Simulation summary

1. monoclinic HfO₂ (P2₁/c), Fe-for-Hf substitution, total magnetic moment 4 μB for q = 0 and 5 μB for q = -1: DD-r²SCAN (remark: the spin is unsure; the host also self-traps holes; such values missed their lab check) vertical valence-band-to-defect transition energy, initial charge 0 2.07 eV
2. BN (F4̄3m), O-for-N substitution, total magnetic moment 1 μB for q = 0 and 0 μB for q = -1: r2SCAN (remark: one charge is never the lowest (negative U); such energies were too low in their lab check) vertical defect-to-conduction-band transition energy, initial charge -1 2.15 eV, vertical emission energy for radiative hole capture at charge state -1 2.85 eV
3. α-quartz SiO2 (P3221), As on Si's site next to interstitial H, net spin 0 μB at charge 0 and 1 μB at charge -1: HISS (remark: it has rearranged away from the named sites; one charge is never the lowest (negative U); such values missed their lab check) vertical defect-to-conduction-band transition energy, initial charge -1 4.04 eV, vertical emission energy for radiative hole capture at charge state -1 4.93 eV
4. HfZrO₄ (Pc), Ga-for-Hf substitution, total magnetic moment 0 μB for q = -1 and 1 μB for q = -2: HSE06 (remark: one charge is never the lowest (negative U); such energies were too low in their lab check) vertical defect-to-conduction-band transition energy, initial charge -2 1.55 eV
5. InGaZnO₄ (P2/m), W-for-In substitution, cation-ordered structure, In site coordinated by 6 O, average distance 2.19 Å, total magnetic moment 1 μB for q = +2 and 2 μB for q = +1: HISS (remark: such values missed their lab check) vertical defect-to-conduction-band transition energy, initial charge +1 2.07 eV, vertical emission energy for radiative hole capture at charge state +1 1.98 eV
6. wurtzite GaN (P63mc), vacancy of N next to interstitial H, net spin 0 μB at charge +2 and 1 μB at charge +1: HISS (remark: one charge is never the lowest (negative U); such values missed their lab check) vertical defect-to-conduction-band transition energy, initial charge +1 2.42 eV, vertical emission energy for radiative hole capture at charge state +1 1.64 eV
7. beta-Ga2O3 (C2/m), vacancy of O, on the O site with 3 Ga neighbours at a mean 1.91 Å, net spin 0 μB at charge +2 and 1 μB at charge +1, in a metastable form at charge +2: DD-r²SCAN (remark: one charge is never the lowest (negative U); such values missed their lab check) vertical defect-to-conduction-band transition energy, initial charge +1 3.64 eV
8. hexagonal La₂O₃ (P3̄m1), H in an interstitial position, total magnetic moment 0 μB for q = +1 and 1 μB for q = 0: HSE06 (remark: one charge is never the lowest (negative U); such energies were too low in their lab check) vertical defect-to-conduction-band transition energy, initial charge 0 1.47 eV
9. Si, Au in an interstitial position, total magnetic moment 0 μB for q = +1 and 1 μB for q = 0: r2SCAN (remark: one charge is never the lowest (negative U); such energies were too low in their lab check) vertical defect-to-conduction-band transition energy, initial charge 0 0.29 eV, vertical emission energy for radiative hole capture at charge state 0 0.49 eV
10. beta-Si3N4 (P63/m), C on Si's site next to interstitial H, net spin 0 μB at charge -1 and 1 μB at charge -2: r2SCAN (remark: it has rearranged away from the named sites; one charge is never the lowest (negative U); such energies were too low in their lab check) vertical defect-to-conduction-band transition energy, initial charge -2 2.78 eV, vertical emission energy for radiative hole capture at charge state -2 2.21 eV
11. c-In₂O₃, Be-for-In substitution, In site type: 6 × O at mean 2.19 Å, spin polarization 2 μB at q = +1 and 1 μB at q = 0: HSE06 (remark: the same atoms are lower as another defect; the host also self-traps holes; such energies were too low in their lab check) vertical valence-band-to-defect transition energy, initial charge +1 1.98 eV
12. monoclinic ZrO₂, Mo-for-Zr substitution, total magnetic moment 2 μB for q = 0 and 3 μB for q = -1: HSE06 (remark: such energies were too low in their lab check) vertical defect-to-conduction-band transition energy, initial charge -1 2.67 eV
13. 4H-SiC, Fe in an interstitial position, total magnetic moment 2 μB for q = 0 and 1 μB for q = -1: HISS (remark: such values missed their lab check) vertical defect-to-conduction-band transition energy, initial charge -1 0.99 eV, vertical emission energy for radiative hole capture at charge state -1 2.69 eV, vertical valence-band-to-defect transition energy, initial charge 0 3.65 eV
14. zinc-blende SiGe, B in an interstitial position, ordered compound, not a random alloy, M_tot(q = 0) = 1 μB, M_tot(q = -1) = 0 μB, q = -1 in a local, not global, energy minimum: HISS (remark: one charge is never the lowest (negative U); a lower electronic state was found; such values missed their lab check) vertical defect-to-conduction-band transition energy, initial charge -1 0.43 eV, vertical emission energy for radiative hole capture at charge state -1 0.92 eV